crystal & space group & case & theory & formation energy from the elements [eV per atom] & measured \\
\hline
tetragonal Ta7Mo2In & P4/nmm, No. 129 & - & r²SCAN+rVV10 & -0.04 & - \\
monoclinic ZnNiSb2F16 & P2_1/c, No. 14 & - & r²SCAN+rVV10 & -2.29 & - \\
hexagonal La2NiI & P6_3/mmc, No. 194 & - & r²SCAN+rVV10 & -0.81 & - \\
tetragonal SrNi4Ga2 & P4_2/mnm, No. 136 & - & r²SCAN & -0.25 & - \\
triclinic Cu6Ga4S9 & P1, No. 1 & - & LDA & -0.53 & - \\
YbNiGa & Pnma & - & r²SCAN & -0.56 & - \\
Re10Ga11Si9 & P4 & - & r²SCAN & -0.27 & - \\
RhSnTe2 & R-3m & - & r²SCAN & -0.18 & - \\
Yb2RuH6 & Fm-3m & - & r²SCAN+rVV10 & -0.71 & - \\
InGaS3 & Cmc21 & - & HSE06 & -0.74 & - \\
tetragonal AcAl4 & I4/mmm, No. 139 & - & r²SCAN & -0.35 & - \\
cubic HeAl8 & Fm-3m, No. 225 & no spin & r²SCAN & 0.41 & - \\
rhombohedral Tb2AlC2H & R-3m, No. 166 & - & r²SCAN & -0.54 & - \\
chalcopyrite ZnGeAs2 & I-42d & - & r²SCAN+D4 & -0.23 & formation enthalpy -73.2 kJ/mol, or -0.19 eV/atom \\
Sr2Pd2Tl & Immm & - & r²SCAN & -0.60 & - \\
cubic Pd3Tl & Pm-3m, No. 221 & - & PBE & -0.17 & - \\
antiperovskite K3OBr & - & - & r²SCAN & -1.50 & - \\
cubic LaPt3S4 & Pm-3n, No. 223 & - & r²SCAN & -1.08 & - \\
monoclinic sodium cuprate(III) (NaCuO2) & C2/m, No. 12 & - & PBEsol & -1.01 & - \\
trigonal IrPtSi3 & P-3m1, No. 164 & - & r²SCAN & -0.56 & - \\
tetragonal Ba2Ru3ZnP4 & P4/nmm, No. 129 & - & r²SCAN+rVV10 & -0.85 & - \\
tetragonal KLiS & P4/nmm, No. 129 & - & r²SCAN+rVV10 & -1.44 & - \\
orthorhombic Ba3Pb5 & Cmcm, No. 63 & - & PBE & -0.52 & - \\
rhombohedral scandium oxyiodide (ScOI) & R-3m, No. 166 & - & HSE06+D3 & -2.71 & - \\
rhombohedral Tl2Sn2TeS2 & R-3m, No. 166 & - & HSE06+D3 & -0.35 & - \\
Ba3Lu2O5Se & P4/mmm & - & PBEsol & -2.99 & - \\
trigonal Na2IrB & P-3m1, No. 164 & - & r²SCAN & 0.26 & - \\
triclinic Cs3BiTe4 & P1, No. 1 & - & r²SCAN+rVV10 & -0.84 & - \\
orthorhombic Ru2Si & Pnma, No. 62 & - & r²SCAN & -0.40 & - \\
rhombohedral InGaF6 & R-3, No. 148 & - & r²SCAN & -2.86 & - \\
orthorhombic RhGeP & Pmn2_1, No. 31 & - & r²SCAN & -0.51 & - \\
trigonal KNaSO4 & P3m1, No. 156 & - & r²SCAN & -2.00 & - \\